Simulation summary

Task: estimate the ωB97X-D3(BJ) result for gaseous SiF2(OSiMe3)⁺ (singlet, rearranged, cation of: difluoro(trimethylsiloxo)silicon).
Answer: shortest silicon–fluorine distance 1.584 Å

Task: estimate the DD-r2SCAN result for Cr at the Al position (CrAl) in alpha-alumina (net spin 4 μB at charge -1 and 5 μB at charge -2) (remark: such barriers missed their lab check, and real ones can be far lower).
Answer: classical thermal barrier for electron capture from the 1D configuration-coordinate model, starting charge state -1 0.07 eV and ΔE_b for e⁻ capture (Marcus), initial charge state -1 0.06 eV

Task: estimate the LAK on r2SCAN geometries result for a Zn atom (bonded to 4 O; 3.97 Å from the defect) at an O vacancy holding two H (charge +2; as one H on metal and a hydroxyl; the missing O was bonded to 3 In and 1 Zn; nearest metals Zn at 1.9 Å, In at 2.2 Å, In at 2.2 Å, In at 2.7 Å and Zn at 3.3 Å) in amorphous In-Zn oxide (In:Zn = 1:1) (remark: such values missed their lab check; a learned potential made the glass; the structure isn't a minimum in HSE06).
Answer: C_Q (e²qQ/h) of ⁶⁷Zn -13.0 MHz

Q: What does ωB97M-V/SMD//B3LYP-D4 give for the oxidation of the Si-Si bond in the silicon cluster model SiH(SiH₃)₂-SiH₃ by H₂SO₅ in aqueous solution (3 further explicit waters, etchant at 1 mol/L, its parts already together, one-step oxidation) (remark: this method missed its lab check)?
A: The ΔE_elec of the reactant complex vs. separated reactants is -23.2 kJ/mol and the relative electronic energy of the product complex (separated reactants set to zero) is -517.5 kJ/mol.

Task: estimate the HSE06 on r2SCAN geometries result for an O vacancy (charge +1; the missing O was bonded to 1 In, 1 Ga and 1 Zn; nearest metals Ga at 1.9 Å, Zn at 2.3 Å, In at 2.6 Å, Zn at 3.0 Å and In at 3.5 Å) in amorphous multicomponent oxide with In, Ga and Zn cations in a mole ratio of 4:2:3 (remark: not checked against measurements; a learned potential made the glass; it may ionize in a larger cell; this form is never the stable one in HSE06).
Answer: In, Ga and H hyperfine-induced ESR width (SD of the full spectrum about its centre) 117.6 mT, standard deviation of the full EPR spectrum due to In, Ga and H hyperfine splittings excluding the largest-contributing nucleus 17.5 mT and effective fraction of the ~170-atom cell over which the spin is delocalised (participation ratio) 0.023

Task: estimate the rev-vdW-DF2 result for Ru(CH3C(CH)C(CH2)CH3) adsorbed on Ru/Si-terminated CsCl-type RuSi(110).
Answer: adsorbate net charge from Bader charge analysis -0.33 e, work function change upon adsorption at one adsorbate per 0.97 nm² -1.04 eV and maximum harmonic vibrational wavenumber of the adsorbate 3112 cm⁻¹

Q: What does PBEsol on HSE06 geometries give for an Y vacancy defect (VY) in cubic yttrium oxide (Ia3̄, #206) (charge +2, spin 3/2, on the Y site with 6 O at a mean 2.28 Å, about C2 symmetry, nucleus: Y with 6 O at 2.22 to 2.32 Å, 2.29 Å from the atom with the most spin, mean of 2 alike) (remark: the state is in doubt; the ground state is unsure)?
A: The site spin magnetisation (Voronoi-cell integration) is -0.010 electrons.

Q: What does rev-vdW-DF2 give for the surface reaction Ti(CH₃CH(CH₂)CH₃)Br₃(ads) → Ti(CH₃C(CH₂)CH₃)Br₃(ads) + H(ads) on Al-terminated Al₃Ti(110) (remark: this method puts whole depositions too far uphill)?
A: The surface reaction energy ΔE, each adsorbate in its own cell is 0.44 eV.

Task: estimate the DD-r2SCAN result for the Fe interstitial (Feᵢ) in alpha-quartz silica (P3₂21, #154) (net spin 4 μB at charge 0 and 3 μB at charge -1) (remark: the carrier changes its orbital on the way; one vibration describes it poorly; such barriers missed their lab check, and real ones can be far lower).
Answer: ΔE_b for e⁻ capture (Marcus), initial charge state 0 0.03 eV

Task: estimate the ωB97M-V//ωB97X-D3(BJ) result for the gas-phase dissociation HfCpH3⁻ → HfCpH2 + H⁻ (remark: not checked against measurements).
Answer: dissociation energy D_0 2.96 eV

Q: What does RPBE give for a C vacancy defect paired with O at the C position (VC–OC) in cubic tantalum carbide (in the lowest form on its migration path) (remark: not checked against measurements)?
A: The Ω_rel is 0.0 Å³.

Task: estimate the DFT-r2SCAN result for the H interstitial paired with Si at the Ga position (Hᵢ–Si_Ga) in β-gallium oxide (charge 0, at a 4-fold site of Ga, C1 symmetry, local vibrational mode: the 4th highest of 5, mainly a stretch of O-Si) (remark: its lab check passed, but had no case like this; may lie within the host's longitudinal optical band).
Answer: harmonic vibrational frequency 843 cm⁻¹, harmonic vibrational frequency with silicon-30 substituted for the defect's silicon-28 atom 836 cm⁻¹ and harmonic wavenumber after ¹⁶O → ¹⁸O isotopic substitution of one oxygen atom 1.70 Å from the defect's silicon 826 cm⁻¹

Task: estimate the scalar-relativistic MP2 result for a pair of neutral P and Ga atoms in vacuum (lowest electronic state found, relative to the separate atoms) (remark: not checked against measurements).
Answer: potential energy of interaction with the atoms 1.1 Å apart 42.49 eV, potential energy of interaction with the atoms 1.2 Å apart 27.42 eV, potential energy of interaction with the atoms 1.3 Å apart 17.26 eV, potential energy of interaction with the atoms 1.4 Å apart 10.35 eV, potential energy of interaction with the atoms 1.5 Å apart 5.695 eV and potential energy of interaction with the atoms 1.6 Å apart 2.635 eV

Task: estimate the r2SCAN+rVV10 result for initially unpassivated NiAl(110) with hydrogen adsorbed to an areal density of 26.0 atoms/nm² (0.92 nm² cell) (remark: a rebuilt layer, which a real surface needn't reach; from a provisional projection).
Answer: mean ICOHP in the unmodified structure for the back bonds to Ni that remain intact when surface Al binds 4 added H and is lifted -1.63 eV and avg. intact Al-Ni back-bond ICOHP (after modification, lifted surface Al bonded to 4 added H) -1.12 eV

Q: What does DFT-HSE06 give for Mn on Si's site in diamond cubic Si (Fd-3m) (charge 0, spin 3/2, about C3v symmetry, nucleus: Mn with 4 Si at 2.42 to 2.48 Å, part of the defect and with the most spin) (remark: transition-metal guests' couplings missed their lab check; may be spin-contaminated; the orbital term is left out, and may be large)?
A: The smallest-magnitude principal value of the ⁵⁵Mn hyperfine tensor is -12.3 MHz, the principal value of A(⁵⁵Mn) with the second-largest magnitude is -59.8 MHz, the ⁵⁵Mn principal hyperfine coupling constant (largest in magnitude) is -59.8 MHz and the core-polarization contribution to the ⁵⁵Mn isotropic hyperfine constant is -338 MHz.

Q: What does DFT-r2SCAN give for the H interstitial paired with the H interstitial (Hᵢ–Hᵢ) in romarchite (tin monoxide) (charge 0)?
A: The average Bader charge of 4 O atoms 2.5 Å from the defect center is -1.31 e, the average Bader charge of 5 Sn atoms 2.7 Å from the defect center is 1.34 e, the net atomic charge from Bader analysis for one Sn atom 2.8 Å from the center of the defect is 1.31 e, the average Bader charge of 4 O atoms 4.2 Å from the defect center is -1.32 e and the average Bader charge of 2 Sn atoms 4.7 Å from the defect center is 1.32 e.

Task: estimate the DFT-r2SCAN result for F on O's site in amorphous In-Ga oxide (In:Ga = 3:1) (at an O site originally bonded to Ga at 1.85 Å, In at 2.17 Å, In at 2.31 Å, In at 2.32 Å) (remark: a learned potential made the glass; not checked against measurements; one site in one model; in a larger cell the conduction band may take its electrons; includes a lasting rearrangement of the glass).
Answer: (+/-) defect level below the bottom of the conduction band -1.72 eV

Task: estimate the r2SCAN+rVV10 result for the reaction Cl* + H* → HCl(g) (recombinative desorption) with one atom from each of two neighbouring top atoms that aren't dimerised (GeH-Cl and SnH-H) on otherwise H-covered Ge(001)-2×1 (2.56 nm² cell).
Answer: zero-point correction to the activation barrier -0.07 eV and zero-point energy correction to the reaction energy to the separated products -0.03 eV

Q: What does DFT-r2SCAN give for a Ga atom (neighbours O at 1.83, 1.87 and 1.88 Å; H at 1.65 Å; nearest metal Zn at 2.83 Å; 1.65 Å from the defect) at an O vacancy holding one H (charge 0; as H on metal; the missing O was bonded to 1 Ga and 3 Zn; nearest metals Ga at 1.8 Å, Zn at 2.1 Å, Zn at 2.2 Å, Zn at 3.0 Å and Ga at 3.3 Å) in amorphous Ga-Zn-O with Ga:Zn = 1:2 (remark: not checked against measurements; a learned potential made the glass; this method's Ga and In couplings were 30 to 70% too small in two measured radicals; the isotropic part lacks core polarization; this form is never the stable one in HSE06)?
A: The Ga-69 isotropic HFCC is 79.5 MHz, the smallest-magnitude ⁶⁹Ga A-tensor principal value is 74.9 MHz, the gallium-69 principal hyperfine parameter A of intermediate magnitude is 75.1 MHz and the principal ⁶⁹Ga hyperfine coupling constant of largest magnitude is 88.5 MHz.

Task: estimate the ωB97M-V//ωB97X-D3(BJ) result for the gas-phase dissociation WOCl4(NCMe)⁺ → WOCl3(NCMe) + Cl⁺ (NCMe: acetonitrile) (remark: not checked against measurements).
Answer: dissociation energy D_0 5.82 eV

Q: What does HSE06 on r2SCAN+rVV10 geometries give for the polar Pca2₁ phase of Hf₀.₅Zr₀.₅O₂ with 3.12 cat.% Ca and compensating vacancies on 1.56% of O sites (clamped to the polar phase's (111) plane at -2% biaxial strain, in its own lowest orientation, one quasi-random Zr16Hf15CaO63 cell) (remark: not checked against measurements)?
A: The offset of the highest occupied level from that of the polar Pca2_1 film, aligned at the anions is 0.00 eV and the conduction band minimum relative to that of the polar Pca21 film (aligned at the anions) is 0.00 eV.

Task: estimate the LAK with a full core hole on r2SCAN geometries result for an O atom (neighbours Ga at 1.89 Å (which has 5 O), In at 2.03 Å (4 O), In at 2.17 Å (5 O); 2.61 Å from the defect) at an O vacancy (charge +2; the missing O was bonded to 4 In; nearest metals In at 2.4 Å, Ga at 2.4 Å, In at 2.6 Å, In at 2.7 Å and In at 2.7 Å) in amorphous multicomponent oxide with In, Ga and Zn cations in a mole ratio of 3:1:1 (1 eV broadening, energy scale calibrated to ZnO's measured peak) (remark: not checked against measurements; a learned potential made the glass; the structure isn't a minimum in HSE06).
Answer: cross section at the 1st of 3 maxima in the O K-edge NEXAFS spectrum 0.90 Mb, O K-edge absorption cross section at the 2nd of 3 peaks 0.72 Mb and absolute height of the 3rd of 3 oxygen K-edge absorption peaks 0.42 Mb

Q: What does DFT-PBEsol give for CsCl-type LuCd (Pm-3m) (r2SCAN structure)?
A: The average carrier speed at the Fermi level is 5.54 ×10⁵ m/s.

Task: estimate the r2SCAN+rVV10 result for the band of the symmetric W-O stretch of O bonded to three W (8 modes per cell) on W(110), with half a layer of O in threefold hollows (2×1) (1.1 nm² cell) (remark: not checked against measurements).
Answer: absolute IR intensity A per cell (E-field perpendicular to the surface) 40 km/mol

Task: estimate the DFT-r2SCAN result for a N vacancy defect paired with an O-on-N antisite (VN–ON) in sinoite (disilicon dinitride oxide) (in its lowest form at each charge) (remark: the supercell may bias an open shell's anisotropy; not checked against measurements).
Answer: minimum principal component of the elastic dipole tensor, charge state -1, Fermi level at the valence band maximum (positive for expansion) -8.4 eV, intermediate principal value of the elastic dipole tensor (positive = expansive) for charge state -1, Fermi level at the VBM 2.2 eV and P_max(q = -1, E_F = E_VBM), largest eigenvalue of the elastic dipole tensor (positive = expansion) 15.1 eV

Q: What does optB88-vdW//rev-vdW-DF2 give for splitting of chemisorbed Al(CH₂CHCH₂) into a aluminum adatom and adsorbed CH₂CHCH₂ on CoAl(110) with a mixed aluminum/cobalt termination (remark: the same calculation in rev-vdW-DF2 missed its lab check)?
A: The forward activation barrier from the adsorbed reactant is 0.74 eV.

Q: What does r2SCAN+rVV10 give for layered hexagonal (held flat) Al0.75Sc0.25N with Ca on 6.25% of the cation sites and compensating vacancies on 2.08% of the N sites (stress-free, one quasi-random Al33Sc12Ca3N47 cell)?
A: The average Bader charge per Al atom is 2.50 e, the average Bader charge per Sc atom is 1.88 e, the average Bader charge per Ca atom is 1.41 e and the average Bader charge per N atom is -2.33 e.

Q: What does LAK on r2SCAN geometries give for a Zn atom (bonded to 4 O; 3.69 Å from the defect) at an O vacancy holding one H (charge -1; as H on metal; the missing O was bonded to 4 Zn; nearest metals Zn at 1.1 Å, Zn at 1.6 Å, Zn at 2.2 Å, Zn at 3.2 Å and Zn at 3.3 Å) in amorphous multicomponent oxide with In, Ga and Zn cations in a mole ratio of 1:1:4 (remark: such values missed their lab check; a learned potential made the glass; metals trap two of the electrons, and in HSE06 such forms are almost never as stable as charge +1; includes a lasting rearrangement of the glass)?
A: The C_Q (e²qQ/h) of ⁶⁷Zn is -23.1 MHz.

Q: What does r2SCAN with HSE06 band edges give for Sr at the Ta position (SrTa) in B-tantalum pentoxide (C2/c, #15) (remark: the host's gap is unsure; the carriers probably lie mostly on the host's atoms)?
A: The (3+/+) defect level above the top of the valence band is 0.66 eV, the (3+/+) defect level below the bottom of the conduction band is 4.08 eV, the (+/-) defect level above the top of the valence band is 1.28 eV, the (+/-) defect level below the bottom of the conduction band is 3.46 eV, the (-/3-) defect level above the top of the valence band is 1.79 eV and the (-/3-) defect level below the bottom of the conduction band is 2.95 eV.

Q: What does r2SCAN with semicore states give for an O atom (bonded to 2 In, 1 Ga and 1 Zn at 1.90 to 2.35 Å) in amorphous InGaZnO4 of low density (5.24 g/cm³) (defect-free, quenched sample 7) (remark: such values missed their lab check; a learned potential made the glass)?
A: The ¹⁷O quadrupolar coupling constant C_Q is 4.90 MHz.

Q: What does TASK on r2SCAN geometries give for ZnO (space group P6_3mc) doped with 8.8×10²⁰ cm⁻³ of Nb replacing 2.08% of the Zn atoms (periodic array of neutral dopants, at the undoped r2SCAN lattice, site symmetry m, no spin-orbit coupling) (remark: not checked against measurements; another form is close in energy, and other methods may prefer it; dopant states pin the Fermi level, so the carrier count is an estimate)?
A: The percentage contribution of niobium to the conduction band minimum (CBM) is 0.8 % and the minority-minus-majority spin splitting of the conduction band minimum (CBM) is 0.035 eV.

Task: estimate the r2SCAN + a Boltzmann size-effect model result for RuSb (Pnma) ((100) top surface, current in that plane and perpendicular to [010], single crystal with fully diffuse surfaces) (remark: not checked against measurements; its bulk resistivity comes from a calculation that missed its lab check).
Answer: film resistivity ρ at t = 5 nm, T = 295 K 87.6 uOhm cm, film resistivity ρ at t = 10 nm, T = 295 K 78.9 uOhm cm and film resistivity ρ at t = 20 nm, T = 295 K 75.1 uOhm cm